Computed values

formula & symmetry & system & functional & surface energy σ [J/m²] \\
\hline
Pd3S8 & R-3 & (3-1-21) surface & r2SCAN+rVV10 & 0.65 \\
rhombohedral Bi2Te3 & R-3m & (0001) surface & r2SCAN & 0.04 \\
Pd2BiSe & P-6m2 & (20-21) surface & r2SCAN+rVV10 & 0.76 \\
Ni$_{2}$Th(10-11) surface & P6/mmm & no spin & r2SCAN & 1.30 \\